Computed values

Q: What does PET-OMat-S (machine-learned potential) give for neutral Ga on the Cu site (GaCu) (site 1 of 2) in Cu6Ga6Zr (space group #12) (26-atom supercell, referenced to the pure elements)?
A: The defect formation enthalpy ΔH_f is 0.53 eV.

Q: What does HSE06 hybrid DFT give for a neutral vacant N site (VN) in CNNb2 (space group #36) (32-atom supercell, referenced to the pure elements) (remark: doubtful: it includes the strain energy of another functional's geometry)?
A: The defect formation enthalpy ΔH_f is 3.34 eV.

Task: estimate the PET-MAD-S 1.6 (machine-learned potential) result for a neutral Sc-on-Ag antisite in Sc4Pt2PdAg (space group R-3m) (32-atom cell, from the pure elements).
Answer: defect formation enthalpy ΔH_f 0.62 eV

Task: estimate the PET-OMAD-S (machine-learned potential) result for a neutral Xe interstitial (Xe_i) in AlSnTi2 (space group #123) (32-atom supercell, referenced to the pure elements).
Answer: defect formation enthalpy ΔH_f 8.29 eV

Task: estimate the r2SCAN meta-GGA result for a neutral B interstitial (B_i) in PtS4Se3Y8 (space group #166) (32-atom supercell, referenced to the pure elements).
Answer: defect formation enthalpy ΔH_f 2.61 eV

Task: estimate the DFT (PBEsol) result for a neutral vacant P site (VP) in PSU (space group #129) (24-atom supercell, referenced to the pure elements).
Answer: defect formation enthalpy ΔH_f 1.88 eV

Q: What does PET-OMat-S (machine-learned potential) give for a neutral vacant Al site (VAl) (site 3 of 3) in Al3Co4Hf (space group #123) (32-atom supercell, referenced to the pure elements)?
A: The defect formation enthalpy ΔH_f is 2.95 eV.

Q: What does HSE06 hybrid DFT give for a neutral Ge-on-Si antisite (site 1 of 4) in Ge2Si (space group Cm) (72-atom cell, Ge-rich) (remark: doubtful: it includes the strain energy of another functional's geometry)?
A: The defect formation enthalpy ΔH_f is 0.06 eV.